Calculated properties

compound  symmetry  case  functional  result
Mn3N  -  slab cut parallel to the (11-20) plane, roughly 8 Å in thickness, outermost Mn sites occupied by Re  HSE06  calculated band gap Eg 0.0 eV
MgAgSn  F-43m  (1 1 0) face, 18.2 Å thick film  MS-B86bl  workfunction 4.1 eV
Ti4Ga2AlGe5  C2  substitutional Zr on the Ti site (12-fold site), site fraction 1/16  SevenNet-l3i5 (machine-learned potential)  ΔE_sub -0.4 eV
BiSbSSe2  Pm  -  r²SCAN+D3(BJ)+SOC  mean atomic volume 27 A^3/atom